First-principles data

* D513 Cu2Al3(11-20) with 7.8 O atoms per nm², deposited at random and annealed, mean of 2 samples, 142 Å² surface cell: r2SCAN mean Al-O nearest-neighbour distance for bonds between added atoms and the substrate 1.76 Å, mean Cu-O nearest-neighbour distance for bonds between added atoms and the substrate 2.08 Å
* fluorite AuAl2(110) with 7.8 O atoms per nm², deposited at random and annealed, mean of 2 samples, 153 Å² surface cell: r2SCAN (remark: the bare face reconstructs in this cell) mean Al-O nearest-neighbour distance for bonds between added atoms and the substrate 1.77 Å
* OsAl(110) (CsCl structure type) with a single O atom adsorbed per surface supercell, 102 Å² surface cell: r2SCAN (remark: the bare face reconstructs in this cell) mean Al-O nearest-neighbour distance for bonds between added atoms and the substrate 1.80 Å, mean Os-O nearest-neighbour distance for bonds between added atoms and the substrate 2.03 Å
* CsCl-type RuAl(110) with one adsorbed O atom per cell, 101 Å² surface cell: r2SCAN mean Al-O nearest-neighbour distance for bonds between added atoms and the substrate 1.79 Å, mean Ru-O nearest-neighbour distance for bonds between added atoms and the substrate 2.01 Å
* O/θ-CuAl2(001) (Al termination, 1 adatom/cell), 144 Å² surface cell: r2SCAN mean Al-O nearest-neighbour distance for bonds between added atoms and the substrate 1.86 Å
* P21/m AuAl(010) with 15.0 O atoms per nm², deposited at random and annealed, mean of 2 samples, 160 Å² surface cell, cell with β = 92°: r2SCAN mean Al-O nearest-neighbour distance for bonds between added atoms and the substrate 1.78 Å, mean Au-O nearest-neighbour distance for bonds between added atoms and the substrate 2.24 Å
* L12 Al3Li(111) with 16.2 O atoms per nm², deposited at random and annealed, mean of 2 samples, 111 Å² surface cell: r2SCAN mean Al-O nearest-neighbour distance for bonds between added atoms and the substrate 1.79 Å, mean Li-O nearest-neighbour distance for bonds between added atoms and the substrate 1.92 Å
* D022 Al3Hf(112) with 7.8 O atoms per nm², deposited at random and annealed, mean of 2 samples, 116 Å² surface cell: r2SCAN mean Al-O nearest-neighbour distance for bonds between added atoms and the substrate 1.82 Å, mean Hf-O nearest-neighbour distance for bonds between added atoms and the substrate 2.10 Å